Computed values

## CdInAlO₄ in R3m
PBEsol results
CBM effective mass: 0.22 m_0

## Te3MoO12 in R-3, +1% biaxial strain in the (0001) plane, other dimensions held
PBE results
CBM effective mass: 0.62 m_0

## GeSe, sheet, +3.2% biaxial strain in its plane
PBE results
CBM effective mass: 0.26 m_0

## Cs2PbGeI6 in Fm-3m, +3% biaxial strain in the (001) plane
PBE results
CBM effective mass: 0.14 m_0

## cotunnite (lead chloride) in Pnma
rSCAN results
remark: doubtful: the k-points may have missed a band edge, or a crossing of bands
CBM effective mass: 0.72 m_0

## LiBiTi₂O₆ in R3, (0001) biaxial strain, ε_∥ = +2%, ε_⊥ = 0
PBEsol results
remark: doubtful
CBM effective mass: 0.95 m_0

## CdZnSSe in Pmm2, external pressure of 1.5 GPa
PBEsol results
CBM effective mass: 0.10 m_0

## CaSnCl₄ in P4/nmm, external pressure of 1 GPa
rev-vdW-DF2 results
CBM effective mass: 0.59 m_0

## cubic perovskite rubidium lead trichloride, external pressure of 0.5 GPa
r2SCAN results
CBM effective mass: 0.27 m_0

## 3C-SiC in F-43m
GLLB-SC results
CBM effective mass: 0.31 m_0
observed: electron mass 0.32 m_e (3C, conductivity)

## Pb₂SnTiO₆ in P4/mmm
PBE results
remark: doubtful
CBM effective mass: 0.75 m_0

## tin selenide (SnSe) in Cmcm, -1% uniaxial deformation along [100]
optB88-vdW results
CBM effective mass: 0.23 m_0

## rhodochrosite (MnCO3) in R-3c
PBEsol results
CBM effective mass: 1.42 m_0

## Al₂NP in P6̄m2
PBE+D3(BJ) results
CBM effective mass: 0.13 m_0

## ordered W₀.₅Mo₀.₅S₂ in P6̄m2
MS2 results
CBM effective mass: 0.56 m_0

## AlBN₂ in P4̄m2
r2SCAN results
CBM effective mass: 0.40 m_0